Computed values

gaseous Al(SiCl3)Cl, name: chloro(trichlorosilyl)aluminium by ωB97M-V//ωB97X-D3(BJ) (remark: not checked against measurements) -> adiabatic ionization energy 7.09 eV
gaseous H2O, name: water by B2GP-PLYP-D3(BJ)//ωB97X-D3(BJ) (remark: not checked against measurements) -> adiabatic ionization energy 12.48 eV
gaseous Al(NH2)3, name: triamidoaluminium by r²SCAN-D4//ωB97X-D3(BJ) (remark: not checked against measurements) -> adiabatic ionization energy 8.56 eV
gaseous Si(allyl)(OMe)2, name: (allyl)dimethoxosilicon by ωB97M-V//ωB97X-D3(BJ) (remark: not checked against measurements) -> adiabatic ionization energy (the cation is rearranged) 6.01 eV
gaseous AlH(tBu), name: (tert-butyl)hydridoaluminium by PBE0-D3(BJ)//ωB97X-D3(BJ) -> adiabatic ionization energy 6.45 eV
gaseous CoO2, name: cobalt dioxide by PBE0-D3(BJ)//ωB97X-D3(BJ) (remark: not checked against measurements; a ground state's spin is unsure; lacks the spin-orbit correction) -> adiabatic ionization energy (the cation is rearranged) 9.04 eV
gaseous RuMeF3, name: trifluoro(methyl)ruthenium by CCSD(T)//ωB97X-D3(BJ) (remark: not checked against measurements; a ground state's spin is unsure; lacks the spin-orbit correction) -> adiabatic ionization energy (the cation is rearranged) 9.98 eV
gaseous MgF2, name: magnesium difluoride by ωB97M-V//ωB97X-D3(BJ) (remark: not checked against measurements; unsure, as CCSD(T) disagrees) -> adiabatic ionization energy 12.63 eV
gaseous Me2O, name: dimethyl ether by r²SCAN-D4//ωB97X-D3(BJ) -> adiabatic ionization energy 9.46 eV